ottemannite Sn2S3, -1.5% equibiaxial strain in (001) by LDA => energy relative to the unstrained cell 2.515 meV/atom, mean in-plane stress, positive in tension -1.229 GPa
LiAgNaSb (space group #186), -0.5% equibiaxial strain in (0001) by r²SCAN => energy relative to the unstrained cell 0.315 meV/atom, mean in-plane stress, positive in tension -0.461 GPa
PbSn5Se6 (space group C2/m), +1.2% shear strain between [001] and [010] by PBEsol => energy relative to the unstrained cell 0.405 meV/atom, shear stress 0.406 GPa
Sn2GeSi9 (space group #156), ε_[0001] = +1.2%, uniaxial by GFN1-xTB (tight binding) => energy relative to the unstrained cell 1.506 meV/atom, uniaxial stress, positive in tension 1.540 GPa
S (space group #20), +0.75% equibiaxial strain in (001) by r2SCAN+D3(BJ) => energy relative to the unstrained cell 0.069 meV/atom, mean in-plane stress, positive in tension 0.159 GPa
PbPdF6 (space group #148), +2% equibiaxial strain in (0001) by PET-MAD-S 1.6+D3(BJ) (machine-learned potential) => energy relative to the unstrained cell 1.399 meV/atom, mean in-plane stress, positive in tension 0.679 GPa
Zn2HgCdSe4 (space group #156), under +2.25% shear between [11-20] and [1-100] by r2SCAN+D3(BJ)+SOC => energy relative to the unstrained cell 0.727 meV/atom, shear stress 0.408 GPa
Hg5SSeTe3 (space group #160), ε_[0001] = -2%, uniaxial by SevenNet-l3i5 (machine-learned potential) => energy relative to the unstrained cell 2.012 meV/atom, uniaxial stress, positive in tension -0.939 GPa
monoclinic BiBa2SbO6, ε_[100] = +2%, uniaxial by PET-OMat-S (machine-learned potential) => energy relative to the unstrained cell 2.880 meV/atom, uniaxial stress, positive in tension 2.881 GPa
beta-InSe, ε_[1-100] = +1%, uniaxial by rVV10 => energy relative to the unstrained cell 0.461 meV/atom, uniaxial stress, positive in tension 0.492 GPa
KRb3Sr4Bi4 (space group I4mm), +2.4% biaxial strain in the (001) plane by r²SCAN => energy relative to the unstrained cell 3.459 meV/atom, mean in-plane stress, positive in tension 0.464 GPa
L12 CrNi3 (space group Pm-3m), -1% uniaxial strain along [001] by MEAM (force field) => energy relative to the unstrained cell 0.428 meV/atom, uniaxial stress, positive in tension -1.222 GPa
Nb2O2IBr3 (space group #1), ε_[010] = +3%, uniaxial by r2SCAN+D3(BJ) => energy relative to the unstrained cell 6.448 meV/atom, uniaxial stress, positive in tension 2.845 GPa
Ta2Si3C4Ge (space group #119), -3% equibiaxial strain in (110) by PBEsol (remark: doubtful) => energy relative to the unstrained cell 16.85 meV/atom
Ga2CdO4 (space group #111), +2.4% equibiaxial strain in (001) by r²SCAN => energy relative to the unstrained cell 7.297 meV/atom, mean in-plane stress, positive in tension 3.373 GPa
NiRu2 (space group #164), +1.6% equibiaxial strain in (0001) by PET-OMat-S (machine-learned potential) => energy relative to the unstrained cell 10.95 meV/atom, mean in-plane stress, positive in tension 8.086 GPa